Calculated properties

Crystal, Symmetry, Case, Functional, Remark, Result
tin lead silicide Sn2PbSi, R3m, -, DFT-PBE, -, average DOS within approximately ±0.2 eV of the Fermi level 0.123 states/eV per atom
ZnSnO2, P4mm, -, revPBE+D3, -, electron band mass 0.50 m₀
calcite-type sodium nitrate, -, at 4 GPa, DFT-PBEsol, doubtful, hole effective mass mh* harmonically averaged over directions 6.377 m₀
CoCrNiO4, Imma, -, PBE+U, -, largest atomic spin magnetic moment 2.920 Bohr magnetons